Simulation summary

zinc-blende GaN [F-43m], +3% biaxial strain in the (001) plane | r2SCAN | lowest optical phonon at the zone centre (negative if imaginary) 512.2 cm⁻¹ | mean electronic relative permittivity 5.672; vs measured: unstrained GaN (zinc blende, F-43m): electronic permittivity = 5.35 (single crystal, 300 K)